First-principles data

[r2SCAN+rVV10] TlCdFCl₂ (space group P2₁/m): lowest zone-center optical phonon frequency (negative if imaginary) = 36.16 cm-1